Calculated properties

According to rev-vdW-DF2, Rh(CH3NC(CH3)NCH2)(CO)2 adsorbed on Rh(111) precovered with 23.5 B per nm² (slab area 1.57 × 10⁻¹⁴ cm² per cell) (remark: this method missed its lab check on clean surfaces; the surface itself rearranges; the layer rearranges into a lower form than its reference; an adsorbed state may be short-lived; a bond is so stretched that an adsorbate may be little more than its pieces; a ligand is bound by another atom than usual; the search may have missed a lower arrangement of the layer; it binds differently on the clean surface) has a ΔE_ads relative to the clean surface (positive = weaker adsorption) of 0.00 eV.

According to optB88-vdW//rev-vdW-DF2, Ir(C2H4)2(acac) adsorbed on Ir(211) precovered with 4.4 Al per nm² (1.82 nm² cell, acac: acetylacetonate) (remark: the same calculation in rev-vdW-DF2 missed its lab check on clean surfaces; an adsorbed state may be short-lived; it may split as it lands) has a ΔE_ads relative to the clean surface (positive = weaker adsorption) of 0.18 eV.

According to rev-vdW-DF2, H2 adsorbed on Ru(0001) precovered with 1.3 cymene per nm² (1.59 nm² cell, cymene: p-cymene) (remark: this method missed its lab check on clean surfaces; an adsorbed state may be short-lived; it may split as it lands; the clean surface's cell may differ in width) has a ΔE_ads relative to the clean surface (positive = weaker adsorption) of 0.11 eV.

According to r2SCAN+rVV10//rev-vdW-DF2, Mo(N(CH3)2)4 adsorbed on Mo(110) precovered with 4.6 O per nm² (1.75 nm² cell) (remark: the same calculation in rev-vdW-DF2 missed its lab check on clean surfaces; an adsorbed state may be short-lived) has a ΔE_ads relative to the clean surface (positive = weaker adsorption) of 0.39 eV.